| Crystal | Symmetry | Case | Method | Remark | Result |
|---|---|---|---|---|---|
| manganese silver nitride (Mn3AgN) | P-4m2 | biaxially strained by +2% in the (001) plane | PET-OMat-S (machine-learned potential) | doubtful | energy relative to the unstrained structure 5.563 meV/atom; average in-plane stress (σxx + σyy)/2 (tensile > 0) 3.701 GPa |
| BaSr2Ti3O9 | P-3m1 | +2% biaxial strain in the (11-20) plane | SevenNet-0 (machine-learned potential) | - | energy relative to the unstrained structure 9.885 meV/atom; average in-plane stress (σxx + σyy)/2 (tensile > 0) 6.154 GPa |
| Mg2SiO4 | P-3m1 | +2% strain along [0001], no Poisson relaxation | MACE-MPA-0 (machine-learned potential) | - | energy relative to the unstrained structure 4.273 meV/atom; uniaxial tensile stress (negative in compression) 6.260 GPa |
| CdZn3O4 | Pm | +2% uniaxial strain along [010] | GGA-PBEsol | - | energy relative to the unstrained structure 1.504 meV/atom; uniaxial tensile stress (negative in compression) 1.889 GPa |
| vanadium titanium zirconium nitride (VTi2ZrN4) | P2/m | biaxially strained by +1% in the (010) plane | PET-OMat-S (machine-learned potential) | - | energy relative to the unstrained structure 2.839 meV/atom; average in-plane stress (σxx + σyy)/2 (tensile > 0) 4.491 GPa |
| In4S3Se3 | R32 | ε_biax = -3.6% in the (10-10) plane, all other strains zero | PET-MAD-S 1.6 (machine-learned potential) | - | energy relative to the unstrained structure 33.16 meV/atom; average in-plane stress (σxx + σyy)/2 (tensile > 0) -6.707 GPa |
| SnSiGe2 | Cm | ε_biax = +2% in the (001) plane, all other strains zero | WC | - | energy relative to the unstrained structure 9.162 meV/atom; average in-plane stress (σxx + σyy)/2 (tensile > 0) 2.787 GPa |
| CdZnCl2Br2 | Cm | ε_biax = +3% in the (100) plane, all other strains zero | r²SCAN+D3(BJ) | - | energy relative to the unstrained structure 10.77 meV/atom; average in-plane stress (σxx + σyy)/2 (tensile > 0) 2.411 GPa |
| TaNb2CN2 | C2 | biaxially strained by +2.4% in the (100) plane | PET-OMat-S (machine-learned potential) | - | energy relative to the unstrained structure 21.70 meV/atom; average in-plane stress (σxx + σyy)/2 (tensile > 0) 12.64 GPa |
| PtPdAu2 | P2/m | +0.75% uniaxial strain along [100] | GGA-PBEsol | - | energy relative to the unstrained structure 0.501 meV/atom; uniaxial tensile stress (negative in compression) 1.250 GPa |
| Cu4InGa3O8 | P-3m1 | +1.5% shear strain between [11-20] and [0001] | GGA-PBEsol | - | energy relative to the unstrained structure 0.243 meV/atom; shear stress 0.401 GPa |
| magnesium cadmium zinc oxide (Mg2CdZnO4) | P4/mmm | biaxially strained by -0.5% in the (100) plane | WC | - | energy relative to the unstrained structure 0.485 meV/atom; average in-plane stress (σxx + σyy)/2 (tensile > 0) -1.343 GPa |